Simulation summary

associated pair of B-on-Al and Sc-on-Al defects in wurtzite AlN, located at the 180° domain wall with wall plane (21-30), IDB* inversion domain boundary, kinks every 2½ unit cells, wall step by motion of these kinks, defect charge 0, positions (0.333, 0.667, 0) and (-0.667, -0.333, 0) in units of the nonpolar parent's lattice vectors, 1 defect per 82 Å² of wall / r2SCAN+rVV10 / shortest bond distance around B at the energetically preferred domain-wall site 1.61 angstrom / Bader charge of B at its most stable site at the domain wall 2.21 e / shortest bond distance around Sc at the energetically preferred domain-wall site 2.03 angstrom / Bader charge of Sc at its most stable site at the domain wall 1.89 e / d_min(B) in the preferred domain 1.62 angstrom / B Bader charge in the more stable domain 2.19 e